Simulation summary

When orthorhombic Al1 N3 Sc2 in Pmmm is calculated with PBEsol, the shear modulus (VRH average) is 167.5 GPa, the VRH Young's modulus is 401.4 GPa, the Hill-averaged Poisson ratio is 0.198, the polycrystalline longitudinal elastic wave velocity v$_l$ is 10.24 km/s and the transverse sound velocity v$_t$ of the polycrystalline aggregate is 6.279 km/s.
When triclinic Hg4 S5 Se3 Zn4 in P1 is calculated with MACE-MPA-0 (machine-learned potential), the shear modulus (VRH average) is 19.30 GPa, the VRH Young's modulus is 51.64 GPa, the frequency of the highest optical mode at Γ in the computed cell is 278.3 cm⁻¹, the HgZnS$_2$–HgZnSe$_2$ mixing energy (Pna21 endmembers as reference) is 2.788 meV atom⁻¹, the Hill-averaged Poisson ratio is 0.338 and the polycrystalline longitudinal elastic wave velocity v$_l$ is 3.582 km/s.
We ran MACE-MPA-0 (machine-learned potential) on triclinic Bi1 Br3 Cl3 Cs1 Hg1 in P1 and found that its shear modulus (VRH average) is 2.68 GPa, its VRH Young's modulus is 6.76 GPa, its Hill-averaged Poisson ratio is 0.263, its polycrystalline longitudinal elastic wave velocity v$_l$ is 1.467 km/s, its transverse sound velocity v$_t$ of the polycrystalline aggregate is 0.832 km/s and its θ$_D$^el is 78.98 K.
We ran PBEsol on Ba2TiZrO6 in Amm2 and found that its shear modulus (VRH average) is 87.54 GPa, its VRH Young's modulus is 217.4 GPa, its Hill-averaged Poisson ratio is 0.242, its polycrystalline longitudinal elastic wave velocity v$_l$ is 6.476 km/s and its transverse sound velocity v$_t$ of the polycrystalline aggregate is 3.779 km/s.
When TiIrPt2 in P4/mmm is calculated with PET-OMat-S (machine-learned potential), the shear modulus (VRH average) is 139.8 GPa, the VRH Young's modulus is 354.0 GPa, the second-order elastic constant C$_{11}$ is 380.4 GPa, the second-order elastic constant C$_{12}$ is 184.4 GPa, the second-order elastic constant C$_{13}$ is 186.7 GPa and the second-order elastic constant C$_{33}$ is 387.3 GPa.
When Ti6Ga2P in P-62m is calculated with PET-OMat-S (machine-learned potential), the shear modulus (VRH average) is 67.70 GPa, the VRH Young's modulus is 172.7 GPa, the second-order elastic constant C$_{11}$ is 217.6 GPa, the second-order elastic constant C$_{12}$ is 78.40 GPa, the second-order elastic constant C$_{13}$ is 98.24 GPa and the second-order elastic constant C$_{33}$ is 171.0 GPa.
When hexagonal C1 N4 Ta2 W3 in P$\bar{6}$m2 is calculated with PET-OMat-S (machine-learned potential), the shear modulus (VRH average) is 146.1 GPa, the VRH Young's modulus is 382.6 GPa, the second-order elastic constant C$_{11}$ is 580.0 GPa, the second-order elastic constant C$_{12}$ is 187.8 GPa, the second-order elastic constant C$_{13}$ is 222.2 GPa and the second-order elastic constant C$_{33}$ is 594.9 GPa.
We ran MACE-MPA-0 (machine-learned potential) on tetragonal Ba4 Hf3 O12 Sn1 in P4/mmm and found that its shear modulus (VRH average) is 92.90 GPa, its VRH Young's modulus is 231.4 GPa, its Hill-averaged Poisson ratio is 0.246, its polycrystalline longitudinal elastic wave velocity v$_l$ is 5.936 km/s, its transverse sound velocity v$_t$ of the polycrystalline aggregate is 3.447 km/s and its θ$_D$^el is 463.6 K.